Calculated properties

| compound | space group | system | theory | remark | result |
|---|---|---|---|---|---|
| aqueous conversion of [WO(OH)4(H2O)]⁻ (distorted octahedral, doublet) to [WO(OH)4]⁻ (square pyramidal, doublet) | - | H₂O(l) used to balance the equation | r2SCAN-D4/SMD//B3LYP-D4 with no outer waters | not checked against measurements | standard Gibbs energy change at 25 °C -16.1 kJ/mol |
| Ti5Si3 | P63/mcm | Ag diffusing interstitially | RPBE on r2SCAN geometries | not checked against measurements | migration barrier (along [001]) 0.38 eV; migration barrier (in all three dimensions) 3.16 eV; solution energy at the highest saddle (against bulk Ag) 2.74 eV; energy of the true interstitial above the lowest form, where it takes a host atom's site 0.22 eV; migration barrier as a true interstitial, never resting on a host atom's site 0.15 eV |
| a-SiO2 slab with 4.1 surface OH per nm² | - | tricarbonyl(trimethylenemethane)ruthenium adsorbed on a full inhibitor layer of butyltrihydroxysilane (bound by Si(nBu)(OH)3 + H* → SiC4H11O2* + H2O; 2.8 per nm²), less one molecule per cell,, 1.45 nm² supercell | r2SCAN+rVV10 | not checked against measurements; one patch of a glass that a learned potential made; the slab has a lower form | molecular adsorption energy (negative if bound) -0.66 eV |
| pristine RuAl(110) | - | Si atom (in C2H6Si; bonded to 2 C, and to 2 Ru of the surface) of reacted SiMe2Cl2 (split into C2H6Si (on Ru) and 2 × Cl (on Al and Ru)), θ = 1.00 nm⁻² | r2SCAN ΔSCF on r2SCAN+rVV10 geometries | not checked against measurements; other products may be lower | core-level Si 2p3/2 binding-energy shift (relative to Si bonded to 2 C and 2 Cl in gaseous SiMe2Cl2, after adding the adsorbate-free surface's work function) -4.17 eV; initial-state part of the Si 2p3/2 shift (relative to Si bonded to 2 C and 2 Cl in gaseous SiMe2Cl2, after adding the adsorbate-free surface's work function) -1.10 eV; final-state (screening) part of the Si 2p3/2 shift (relative to Si bonded to 2 C and 2 Cl in gaseous SiMe2Cl2, after adding the adsorbate-free surface's work function) -3.07 eV |
| sigma-5 (310)[001] symmetric tilt grain boundary in fcc Cu with Sb impurity | - | 1 solute atom per 0.81 nm² | DFT (r2SCAN) | this method missed its lab check | segregation energy from a substitutional site in bulk Cu (negative if bound) (most stable site) -1.00 eV |
| low-density amorphous structure of InGaZnO4 at 5.24 grams per cubic centimetre | - | O atom (bonded to 1 In, 1 Ga and 1 Zn; 2.85 Å from the defect) at interstitial H (charge -1; as H on metal; nearest metals In at 1.8 Å, In at 1.9 Å, Zn at 2.8 Å, Zn at 3.0 Å and Zn at 3.3 Å) | LAK on r2SCAN geometries | such values missed their lab check; a learned potential made the glass; usually not the lowest form at this charge; includes a lasting rearrangement of the glass | quadrupole coupling C_Q of ¹⁷O 4.36 MHz |
| amorphous indium gallium zinc oxide with an atomic ratio of In:Ga:Zn = 3:1:1 | - | O atom (bonded to 1 In, 1 Ga and 1 Zn; 3.13 Å from the defect) at interstitial H (charge -1; as H on metal; nearest metals Zn at 1.7 Å, In at 1.9 Å, In at 3.0 Å, In at 3.3 Å and Ga at 3.4 Å) | HSE06 on r2SCAN geometries | such values missed their lab check; a learned potential made the glass; usually not the lowest form at this charge | quadrupole coupling C_Q of ¹⁷O -3.38 MHz |
| cleavage of the C2H3–CH3 bond in gas-phase C3H6 | - | parent molecule: propene | ωB97M-V//ωB97X-D3(BJ) | not checked against measurements | bond dissociation energy at 0 K 4.33 eV |
| cyclo[CH(SiCl3)CHCHCHCH] adsorbed on Ni/Si-terminated NiSi(010) (axes b < a < c) | - | - | rev-vdW-DF2 | this method missed its lab check | adsorption energy (negative if bound) -2.29 eV; formation energy (against HCl(g), SiH4(g), CH4(g) and H2(g)) 1.14 eV |
| AsH3 on an a-HfO2 surface with an OH density of 6.7 nm⁻² | - | not dissociated, surface concentration 0.84E14 cm-2 | r2SCAN+rVV10 | not checked against measurements; one small patch, and a learned potential made the glass | adsorption energy (negative if bound) -0.53 eV |
| the reaction Ir(cod)(Cp)* + H* → Ir(cod)* + CpH* on Ir(211) | - | cod: 1,5-cyclooctadiene | harmonic transition-state theory on r2SCAN+rVV10//rev-vdW-DF2 | the same calculation in rev-vdW-DF2 missed its lab check on barriers; the path may rise further; only an estimate, as no saddle converged | log10 of the forward rate constant in s⁻¹ (200 °C, per site at unit coverages) 0.1; log10 of the forward rate constant in s⁻¹ (300 °C, per site at unit coverages) 2.3; log10 of the forward rate constant in s⁻¹ (400 °C, per site at unit coverages) 3.8; log10 of the backward rate constant in s⁻¹ (300 °C, per site at unit coverages) -28.8 |
| *AlH3Cl → *AlH2Cl + *H on the Al/Rh-terminated RhAl(110) facet | - | - | harmonic transition-state theory on r2SCAN+rVV10//rev-vdW-DF2 | the same calculation in rev-vdW-DF2 missed its lab check on barriers | log10 of the forward rate constant in s⁻¹ (200 °C) 12.7; log10 of the forward rate constant in s⁻¹ (300 °C) 12.8; log10 of the forward rate constant in s⁻¹ (400 °C) 12.8; log10 of the backward rate constant in s⁻¹ (300 °C, per site at unit coverages) 6.5 |
| amorphous In-Ga-Zn oxide (In:Ga:Zn = 5:1:6) | - | Ga atom (bonded to 5 O; 3.75 Å from the defect) at an O vacancy holding two H (charge 0; as two H on metals; the missing O was bonded to 1 In and 3 Zn; nearest metals Zn at 1.9 Å, Zn at 1.9 Å, In at 2.1 Å, Zn at 2.2 Å and In at 3.6 Å) | HSE06 on r2SCAN geometries | such values missed their lab check; a learned potential made the glass | quadrupole coupling C_Q of ⁷¹Ga -23.1 MHz |
| gaseous PEt2 | - | name: diethylphosphorus | r2SCAN-D4//ωB97X-D3(BJ) | not checked against measurements | vertical ionization energy 8.05 eV; adiabatic ionization energy 7.46 eV; vertical electron affinity 0.48 eV; adiabatic electron affinity 0.65 eV; anion vertical detachment energy 0.70 eV |
| neutral Ni atom interacting with a neutral Xe atom in vacuum | - | lowest electronic state found, relative to the separated-atom limit | scalar-relativistic ωB97M-V | not checked against measurements | interaction energy (2.2 Å apart) 0.869 eV; interaction energy (2.4 Å apart) 0.337 eV; interaction energy (2.6 Å apart) 0.136 eV; interaction energy (2.8 Å apart) 0.062 eV |
| cell of 16 MgO formula units in the NaCl structure with 4 Ca substituting for Mg | - | 1 SQS cell, unstressed, sp. gr. P1, apc ≤ bpc ≤ cpc, monodomain, 0 K, const. strain | DFT (PBEsol) | the same calculation in r2SCAN+rVV10 missed its lab check; r2SCAN+rVV10 misses the rise in permittivity seen in real (Be,Mg)O films | lowest principal static permittivity 13.5; middle principal static permittivity 14.8; highest principal static permittivity 16.3 |
| the gas-phase ligand exchange IrCp(CO)2 + Al(CH3)3 → Ir(CH3)(CO)2 + Al(CH3)2Cp | - | - | PW6B95-D3(BJ) on a saddle from the learned potential OrbMol-v2 | not checked against measurements; DFT didn't confirm this saddle | transition-state electronic energy relative to the separated reactants (singlet path, step 2 of 2) -2.7 kJ/mol |
| wurtzite GaN | P63mc | Ti migration by the interstitial mechanism, path: the lowest for long-range travel within one plane, charge +2 | DFT (PBEsol) | a change of spin could lower the barrier; not checked against measurements | migration barrier 1.72 eV; migration volume (positive if pressure raises the barrier) 6.9 Å³ |
| unsupported 3-cation-layer (001) slab cleaved from ferroelectric o-Hf0.5Zr0.5O2 (Pca21) | - | polarization along c, alternating Hf and Zr planes, 1 F⁻ adsorbed on the positive surface and as many O replaced by F on the negative surface per 26 Å² cell | r2SCAN+rVV10 | not checked against measurements | mean cation Bader charge in cation layer 1 (counted from the polarization's positive face) 2.64 e; mean cation Bader charge in cation layer 2 (counted from the polarization's positive face) 2.67 e; mean cation Bader charge in cation layer 3 (counted from the polarization's positive face) 2.65 e |
| gas-phase reaction RuO4 + Si(OH)(CH3)(OSiH3)2 → RuO3(OSi(CH3)(OSiH3)2)(OH) | - | second reactant: a molecular model of a silanol beside a methyl; surface modeled: a low-k organosilicate | r2SCAN-D4//ωB97X-D3(BJ) | not checked against measurements; a species has a lower, rearranged form | reaction enthalpy at 298 K 79.7 kJ/mol |
| InGaZnO4 (R3m) with W on 6.25% of the In sites (7.7×10²⁰ cm⁻³) | - | crystal with Ga and Zn in separate layers, periodic array of neutral dopants, at the undoped r2SCAN lattice, site symmetry 3m, no spin-orbit coupling | LAK on r2SCAN geometries | not checked against measurements; its carriers are neither clearly free nor bound | mean energy of the minority-spin W d level in the conduction band (above the valence band edge) 5.27 eV; bottom of the minority-spin W d level in the conduction band (above the valence band edge) 5.03 eV; top of the minority-spin W d level in the conduction band (above the valence band edge) 5.95 eV; filling of the minority-spin W d level in the conduction band 0.0 %; share on W of the minority-spin W d level in the conduction band 43 % |
| fluorosilicate glass (SiOF) with 7% F (modelled as Si36F8O68) | - | reaction Si-O + HCl → Si-Cl + H-O of one molecule with one Si-O bond, at one 1.62 Å bond picked as typical, with the attacked Si bonded to 4 O, and the leaving O to 2 Si at an angle of 142° to the bond | r2SCAN on r2SCAN+rVV10 geometries | barely checked against measurements; the glass is a bond-switching model; probably about 0.2 eV too low, to judge by coupled cluster on molecules; the highest of 2 saddles | transition-state energy (relative to the free gas and the empty glass) 1.86 eV; activation barrier (from the molecule's lowest state beside the bond) 2.08 eV |
| bare α-Al2O3(0001) | - | surface O atom (bonded to 3 Al, and to Si of the adsorbate; 0.1 Å below the adsorbate-free surface's top heavy atom) beside reacted SiH2Cl2 (split into SiH2 (on O) and 2 × Cl (on Al)), coverage 0.73 per nm² | r2SCAN+rVV10 | other products may be lower | shortest bond length O-Al 1.88 Å; longest bond length O-Al 2.06 Å; bond length O-Si (to the adsorbate) 1.78 Å |
| Se-doped GaAs (F-43m, 3.4×10²⁰ cm⁻³, 1.56% of As sites substituted) | - | non-SOC calculation, ordered array of neutral impurities, host at its undoped r2SCAN lattice constants | DFT (r2SCAN) | not checked against measurements | shift of the valence band edge on doping (aligned at the host's cores) -0.034 eV; spectral weight kept by the valence band edge 99 %; share of the valence band edge on Se 0.7 %; shift of the conduction band edge on doping (aligned at the host's cores) -0.063 eV; spectral weight kept by the conduction band edge 95 %; share of the conduction band edge on Se 1.5 % |
| GaEt3 adsorbed on bare TiN(111), ending in Ti | - | not dissociated, surface concentration 1.08E14 cm-2 | r2SCAN+rVV10 | the slab's magnetism is unchecked; the slab's magnetism is probably much exaggerated; at best metastable, as a reacted form is lower in r2SCAN+rVV10 | shortest bond from adsorbate Ga to surface Ti 2.69 Å; shortest bond from adsorbate C to surface Ti 2.63 Å; shortest bond from adsorbate H to surface Ti 2.08 Å; largest change in Ga-C bond length on adsorption 0.058 Å; largest change in C-H bond length on adsorption 0.038 Å |
| (-111) crystal plane of beta-phase ZrF4, as a surface | - | reaction Zr(NH3)* + 4 F* → Zr vacancy + ZrF4(NH3)(g) at a top Zr atom (originally bonded to 6 F), 1.80 nm² surface cell | HSE06-D3(BJ)//r2SCAN+rVV10 | not checked against measurements; a state may be metastable | desorption energy of the etch product 2.59 eV |
| polar Pca2₁ HfO2 containing Y on 12.5% of cation sites together with compensating O-site vacancies on 3.12% of O sites | - | one Hf28Y4O62 quasi-random supercell as a single-domain (111) film, equibiaxial strain of 0%, Voigt axes set with 1 on the long axis and 3 on the polarization vector counted from the fluorite structure | DFT-LDA | not checked against measurements | piezoelectric constant d33,f of a clamped film (along its normal) 0.80 pm/V |
| Si3Ge (P-4m2) with Al on 2.08% of the Si sites (7.5×10²⁰ cm⁻³) | - | ordered alloy, periodic array of neutral dopants, site beside 2 Si and 2 Ge, at the undoped r2SCAN lattice, site symmetry mm2 | DFT (r2SCAN) | not checked against measurements; another form is close in energy, and other methods may prefer it | change from spin-orbit coupling in the Fermi level's depth in the band (undoped host with as many holes in rigid bands) 0.036 eV |
| the gas-phase dissociative ionization e⁻ + RuO2F → RuO2⁺ + F + 2 e⁻ | - | - | ωB97M-V//ωB97X-D3(BJ) | not checked against measurements | thermochemical threshold energy at 0 K 13.93 eV |
| amorphous Ga2O3 (a-Ga2O3) | - | Ga atom (neighbours O at 1.84, 1.90, 1.93 and 2.03 Å; nearest metal Ga at 3.11 Å; 1.94 Å from the defect) at an O vacancy holding one H (charge 0; as H on metal; the missing O was bonded to 3 Ga; nearest metals Ga at 1.8 Å, Ga at 1.8 Å, Ga at 1.9 Å, Ga at 3.1 Å and Ga at 3.7 Å) | DFT (r2SCAN) | not checked against measurements; a learned potential made the glass; this method's Ga and In couplings were 30 to 70% too small in two measured radicals; the isotropic part lacks core polarization; this form is never the stable one in HSE06 | isotropic ⁶⁹Ga hyperfine coupling 60.0 MHz; principal ⁶⁹Ga hyperfine value (smallest in size) 57.0 MHz; principal ⁶⁹Ga hyperfine value (middle in size) 57.6 MHz; principal ⁶⁹Ga hyperfine value (largest in size) 65.4 MHz |
| solid Zn(bipy)(acac)2 | - | crystalline molecular solid of P212121 symmetry, 4 formula units per primitive unit cell | r2SCAN-D4//rev-vdW-DF2 | the same calculation in rev-vdW-DF2 missed its lab check on differences between like compounds | static sublimation energy (no vibrations) 176.0 kJ/mol; sublimation enthalpy at 298 K (estimated as the static energy minus 2RT) 171.0 kJ/mol; D4 dispersion part of the static sublimation energy 93.9 kJ/mol |
| β-Si3N4 | P63/m | Ge_N, charge -2, spin 1/2, on the N site with 3 Si at a mean 1.74 Å, about Cs symmetry, nucleus: Si with 4 N at 1.67 to 1.74 Å, 3.05 Å from the atom with the most spin, mean of 2 alike | PBEsol on HSE06 geometries | this charge is never the stable one; the isotropic part lacks core polarization | isotropic ²⁹Si hyperfine coupling a -115 MHz; axial ²⁹Si hyperfine coupling b (A∥ = a + 2b) -5.71 MHz |